First-principles data

formula	system	theory	remark	result
interstitial H in amorphous In-Ga-Zn oxide (In:Ga:Zn = 1:3:2)	168-atom sample no. 1	DD-PBE0 + transition-state theory with r2SCAN prefactors	a learned potential made the glass; the activation energy is too high, to judge by measurements	activation energy of the defect diffusion coefficient, charge +1, 100–400 °C 1.38 eV; log10 of the diffusion pre-exponential factor D$_0$ in cm²/s, charge state +1, 100 to 400 °C -1.1
hydrogen interstitial defect in amorphous In-Ga-Zn oxide of metal composition In:Ga:Zn = 3:1:2	sample #4, 168 atoms	HSE06 (relaxed in HSE06) + transition-state theory with r2SCAN prefactors	a learned potential made the glass; the activation energy is too high, to judge by measurements	activation energy of the defect diffusion coefficient, charge +1, 100–400 °C 1.23 eV; log10 of the diffusion pre-exponential factor D$_0$ in cm²/s, charge state +1, 100 to 400 °C -0.9
hydrogen interstitial defect in amorphous In-Ga-Zn oxide of metal composition In:Ga:Zn = 2:1:1	sample #4, 171 atoms	r2SCAN + transition-state theory	a learned potential made the glass; the activation energy is too high, to judge by measurements	activation energy of the defect diffusion coefficient, charge +1, 100–400 °C 1.03 eV; log10 of the diffusion pre-exponential factor D$_0$ in cm²/s, charge state +1, 100 to 400 °C -2.6
interstitial H in amorphous In2O3	mean over samples	DD-PBE0 + transition-state theory with r2SCAN prefactors	a learned potential made the glass; the activation energy is too high, to judge by measurements	activation energy of the defect diffusion coefficient, charge +1, 100–400 °C 1.25 eV